formula & symmetry & case & functional & length of lattice vector a [Å] & lattice parameter b [Å] & cell parameter along the c axis [Å] & crystal density [g/cm³] & average nearest-neighbor distance [Å] & smallest first-neighbour distance of zirconium [Å] \\
\hline
orthorhombic Zr$_2$Ta$_2$SiGe & Imma & (001) in-plane biaxial strain of +2% & r²SCAN & 5.540 & 5.541 & 14.81 & 9.424 & 2.767 & 2.815 \\